## monoclinic HfO2, Fe_Hf defect, charge 0, spin 2, about C1 symmetry, nucleus: Hf with 7 O at 2.04 to 2.23 Å, 3.13 Å from the atom with the most spin
DD-PBE0 on HSE06 geometries results
remark: hardly checked against measurements for such a metal; the ground state is unsure; the isotropic part lacks core polarization
A_iso(¹⁷⁷Hf): 5.11 MHz
¹⁷⁷Hf anisotropic hyperfine parameter b (A∥ = a + 2b): 0.51 MHz